Simulation summary

r²SCAN on HSE06 geometries predicts that a pair made of a Nb dopant on a Hf site and the O vacancy in monoclinic HfO₂ [P2₁/c] (charge 0, spin 1/2, on the O site with 4 Hf at a mean 2.20 Å, about C1 symmetry, nucleus: Hf with 7 O at 2.04 to 2.24 Å, 3.4 Å from the atom with the most spin) (remark: hardly checked against measurements for such a metal; the isotropic part lacks core polarization) has a ¹⁷⁷Hf Fermi contact hyperfine interaction of 13.2 MHz and a ¹⁷⁷Hf anisotropic hyperfine parameter b (A∥ = a + 2b) of 0.21 MHz.